compound, symmetry, system, functional, remark, result
amorphous phase of HfAl2O5, -, "reaction Al-O + HCl → Al-Cl + H-O of one molecule with one Al-O bond, at one 1.85 Å bond picked as typical, with the attacked Al bonded to 4 O, and the leaving O to 3 Al at angles of 119° and 121° to the bond, in the product", r2SCAN+rVV10, a learned potential made the glass; other bonds change too; the molecule falls apart with no barrier, partial charge of the attacked aluminum from Bader analysis 2.49 e; Bader charge of the leaving oxygen -1.53 e; net Bader charge on the reacting molecule's Cl -0.84 e; AIM charge on the hydrogen atom being transferred 0.65 e
Si, Fd-3m, "Pt_i at the 90° Shockley partial, Burgers vector 1/6⟨112⟩, line along ⟨110⟩, glide plane (111), core structure: glide set, with the single-period reconstruction, one defect per 15.4 Å of line", r2SCAN, "this method missed its lab check; the clean core has a lower form, which was corrected for", "Eb to the dislocation (Eb > 0 attractive), EF − E_VBM = 0.08 eV 1.20 eV; Eb to the dislocation (Eb > 0 attractive), EF − E_VBM = 0.59 eV 1.20 eV"
reaction Mo(PhMe)2* + O* → Mo(cyclo[C(CH2)CHCHCHCHCH])(PhMe)* + OH* on Mo(110), -, -, harmonic transition-state theory on RPBE//rev-vdW-DF2, "an adsorbate's ring lies on the surface, and has nearly left its metal", base-10 logarithm of the per-site reverse rate constant in s⁻¹ at 300 °C and unit coverages -6.5
entrance-channel complex of the gas-phase Ta(CH3)2Br3 + Al(CH3)3 → Ta(CH3)3Br2 + Al(CH3)2Br exchange reaction, -, singlet, ωB97X-D3(BJ), -, distance between the Ta and Br atoms whose bond is broken in the reaction 2.53 Å; Mayer bond order of the Ta–Br bond broken in the reaction 0.91; distance between the Al and C atoms whose bond is broken in the reaction 1.97 Å; Mayer bond order of the Al–C bond broken in the reaction 1.04; Ta–C separation for the bond created by the reaction 4.35 Å; Mayer bond order of the new Ta–C bond made by the reaction 0.00